Computed values

Task: estimate the r2SCAN+rVV10 result for an inhibitor layer of trimethoxy(propyl)silane (bound by Si(nPr)(OMe)3 → SiC5H13O2* + CH2O* + ½ H2) on clean (110) facet of Mo (1.54 nm² surface unit cell, packing density 0.7 molecules/nm²) (remark: the first product reacted further).
Answer: mean silicon-molybdenum bond length to the surface 2.51 Å, mean oxygen-molybdenum bond length to the surface 2.22 Å, mean charge of a molecule's largest adsorbed fragment from Bader analysis -0.41 e and supercell dipole moment change from the uninhibited surface, positive when the positive end points to the vacuum 0.81 e Å